{"compound": "B–Ir pair (neutral atoms, isolated)", "system": "lowest electronic state found, relative to the separate atoms", "method": "scalar-relativistic MP2", "remark": "not checked against measurements; lacks spin-orbit coupling, which matters here; far from CCSD(T), as second order isn't enough", "interaction energy ΔE_int at 1.4 Å [eV]": -2.953, "interaction energy ΔE_int at 1.5 Å [eV]": -5.058}
{"compound": "As–Cs pair (neutral atoms, isolated)", "system": "lowest electronic state found, relative to the separate atoms", "method": "scalar-relativistic MP2", "remark": "not checked against measurements", "interaction energy ΔE_int at 1.3 Å [eV]": 68.30, "interaction energy ΔE_int at 1.4 Å [eV]": 46.78, "interaction energy ΔE_int at 1.5 Å [eV]": 31.88, "interaction energy ΔE_int at 1.6 Å [eV]": 21.60, "interaction energy ΔE_int at 1.8 Å [eV]": 9.736, "interaction energy ΔE_int at 2 Å [eV]": 4.280}
{"compound": "an isolated pair of neutral As and Te atoms", "system": "lowest electronic state found, relative to the separate atoms", "method": "scalar-relativistic LDA", "remark": "not checked against measurements; the basis may hold a barely bound electron too tightly", "interaction energy ΔE_int at 0.4 Å [eV]": 4857.3}
{"compound": "an isolated pair of neutral H and K atoms", "system": "lowest electronic state found, relative to the separate atoms", "method": "scalar-relativistic CCSD(T)", "remark": "not checked against measurements; less sure, as one determinant describes the pair poorly", "interaction energy ΔE_int at 0.25 Å [eV]": 335.3}
{"compound": "He–Na pair (neutral atoms, isolated)", "system": "lowest electronic state found, relative to the separate atoms", "method": "scalar-relativistic PBE0", "remark": "not checked against measurements", "interaction energy ΔE_int at 1.2 Å [eV]": 4.340, "interaction energy ΔE_int at 1.3 Å [eV]": 2.861, "interaction energy ΔE_int at 1.4 Å [eV]": 1.917, "interaction energy ΔE_int at 1.5 Å [eV]": 1.315, "interaction energy ΔE_int at 1.6 Å [eV]": 0.928, "interaction energy ΔE_int at 1.8 Å [eV]": 0.512}
{"compound": "Se–I pair (neutral atoms, isolated)", "system": "lowest electronic state found, relative to the separate atoms", "method": "scalar-relativistic ωB97M-V", "remark": "not checked against measurements", "interaction energy ΔE_int at 1.3 Å [eV]": 65.06, "interaction energy ΔE_int at 1.4 Å [eV]": 43.45, "interaction energy ΔE_int at 1.5 Å [eV]": 28.42, "interaction energy ΔE_int at 1.6 Å [eV]": 17.99, "interaction energy ΔE_int at 1.8 Å [eV]": 5.958, "interaction energy ΔE_int at 2 Å [eV]": 0.600}
{"compound": "an isolated pair of neutral Kr and Cs atoms", "system": "lowest electronic state found, relative to the separate atoms", "method": "scalar-relativistic MP2", "remark": "not checked against measurements", "interaction energy ΔE_int at 0.9 Å [eV]": 393.2, "interaction energy ΔE_int at 1 Å [eV]": 266.1, "interaction energy ΔE_int at 1.1 Å [eV]": 186.3, "interaction energy ΔE_int at 1.2 Å [eV]": 132.6, "interaction energy ΔE_int at 1.3 Å [eV]": 95.53, "interaction energy ΔE_int at 1.4 Å [eV]": 69.58}
{"compound": "Al–Ta pair (neutral atoms, isolated)", "system": "lowest electronic state found, relative to the separate atoms", "method": "scalar-relativistic r2SCAN", "remark": "not checked against measurements", "interaction energy ΔE_int at 0.6 Å [eV]": 742.5, "interaction energy ΔE_int at 0.7 Å [eV]": 433.8, "interaction energy ΔE_int at 0.8 Å [eV]": 270.8}